Calculated properties

formula, space group, system, method, remark, result
AgScS2, P-3m1, "N on S's site, in the growth that favours it most", r²SCAN with HSE06 band edges, -, energy of formation for net charge +1 with the electron chemical potential at the VBM 3.51 eV; energy of formation for net charge 0 with the electron chemical potential at the VBM 3.35 eV; energy of formation for net charge -1 with the electron chemical potential at the VBM 3.36 eV
ordered Cd0.75Zn0.25Se, P-43m, "(110) face, Se-terminated, with 2 Cd beneath, from the bulk band edges", r²SCAN+rVV10, -, E_vac − E_CBM 4.80 eV
ordered Hg0.25Cd0.75Te, I-42m, "(110) face, HgCdTe2-terminated, with Cd2Te2 beneath, from the bulk band edges", HSE06, -, ionization potential 5.65 eV
SnPbTe2, R3m, "(01-18) face, Sn-terminated, with Te beneath, from the bulk band edges", r²SCAN+rVV10, -, E_vac − E_CBM 3.97 eV
gallium mononitride (GaN), -, defect pair of carbon at the nitrogen position and calcium at the gallium position, HSE06, C_N–Ca_Ga(+4) may not be converged; the host may rearrange around C_N(+3), binding energy Eb (> 0 is attractive) for EF at the VBM 3.54 eV
Li3In2, R-3m, "(0001) surface, ending in Li over In", r2SCAN, -, electron work function 2.94 eV
EuBi2S4, Pnma, "(001) surface, ending in S over S and Eu", r2SCAN, -, "surface relaxation Δz of the outer S atoms (relative to the slab center, outward positive) 0.02 Å"
Pd2GdGe2, I4/mmm, "(101) face, Pd-terminated, with Ge beneath and, on the other side, Gd-terminated, with Pd beneath", r2SCAN, -, averaged surface energy E_surf 1.34 J/m²; average tensile surface stress (τ11 + τ22)/2 0.8 N/m
bixbyite indium sesquioxide, Ia-3, defect pair of fluorine at the oxygen position and gallium at the indium position, HSE06, -, binding energy Eb (> 0 is attractive) for Fermi level at the host's own trapped hole's level 0.05 eV; binding energy Eb (> 0 is attractive) for EF at midgap 0.17 eV; binding energy Eb (> 0 is attractive) for EF at the CBM 0.17 eV; binding energy Eb (> 0 is attractive) for neutral defects 0.17 eV
SnInSr, P63/mmc, "(10-10) face, terminated by 0.5 Sr (out of 2 Sr), with In (out of InSn), Sn (out of InSn), 1.5 Sr (out of 2 Sr) and InSn beneath", r2SCAN, -, electron work function 3.21 eV
AgSrAsO4, Cmcm, chromium at the arsenic position, r²SCAN with HSE06 band edges, -, PL band width W(300 K) for hole capture by the 0 state 0.61 eV
Sc6AsS4, Cmcm, "(100) face, Sc6AsS4-terminated, with Sc6AsS4 beneath", r2SCAN, -, surface energy per unit area 1.31 J/m²
argyrodite Ag8GeS6, -, "vacant sulfur site, site 4a at 0.12 0.27 -0.01", HSE06, further charges may be stable, (2+/0) level relative to the valence band maximum 0.39 eV; (2+/0) level's depth below the conduction band minimum 1.14 eV
γ-TeO2, P212121, "S on O's site, site 4a at 0.17 0.25 0.22", r²SCAN with HSE06 band edges, further charges may be stable, unpaired electron number in the q = +3 state 1; unpaired electron number in the q = +2 state 0.00; unpaired electron number in the q = 0 state 0.00
D023-Ga3Zr, -, dilute Si impurity, r2SCAN, it replaces Ga; with a chemical potential of -0.16 eV for the replaced atom, solution energy referenced to the solute's elemental chemical potential 0.36 eV
LiTaO3, Pnma, interstitial O, HSE06, -, (2+/0) level relative to the valence band maximum 1.18 eV; (2+/0) level's depth below the conduction band minimum 3.06 eV; (0/2-) level relative to the valence band maximum 2.27 eV; (0/2-) level's depth below the conduction band minimum 1.97 eV
chalcostibite copper antimony disulphide, Pnma, interstitial antimony, r²SCAN+rVV10 with HSE06 band edges, further charges may be stable, "zero-phonon line (ZPL) for hole capture at q = -1 0.89 eV; relaxation energy E_rel (hole capture, initial charge -1) 0.21 eV; average phonon energy for hole capture in charge state -1 18 meV; lower-bound estimate of the Huang–Rhys parameter S for hole trapping in charge state -1 11.8; classical barrier for nonradiative hole capture in charge state -1 0.56 eV; luminescence band maximum for radiative capture of a hole by the defect with charge -1 0.68 eV"
AgGaxIn1−xO2 (x = 0.633), R-3m, random solid solution, r2SCAN, -, mean first-shell distance R for Ga–O pairs 2.01 Å; mean first-shell distance R for In–O pairs 2.16 Å
ThO2, -, "neutral O vacancy, fluorite-type, charge 0", RPA+ on r²SCAN's orbitals, this method missed its lab check, "defect formation energy (reference: ½ O2, isolated molecule) 7.21 eV"
hexagonal La2O3, P-3m1, Al on La's site next to a vacancy of O, HSE06, another spin is within 0.1 eV, net spin magnetic moment ms at defect charge -2 2 μ_B
barite-type barium beryllium fluoride, -, "(210) face, F-terminated, with F and BaBeF beneath, from the bulk band edges", r2SCAN, -, E_vac − E_CBM 0.78 eV
Al4BaSb2O12, I4/m, "(101) face, Al-terminated, with 2 O beneath, from the bulk band edges", HSE06, -, ionization potential 7.11 eV
cubic diamond (carbon), -, aluminum-vacancy complex, HSE06, Al_C–v_C(-3) may not be converged; shallow levels aren't counted, min. stable charge state -3 e
quartz (silicon(IV) oxide), P3221, defect pair of phosphorus at the silicon position and zirconium at the silicon position, HSE06, -, binding energy Eb (> 0 is attractive) for P_{Si}^• + Zr_{Si}^× -> (P_{Si}-Zr_{Si})^• 0.41 eV